Within DFT-r2SCAN, the (100) surface plane of SnInMg2Sr [#107] (t_film = 4.7 Å) is found to have an average nearest-neighbor distance ⟨dNN⟩ of 2.963 Å, a film thickness (nucleus to nucleus) of 2.495 Å and a shortest nearest-neighbor distance of 2.857 Å.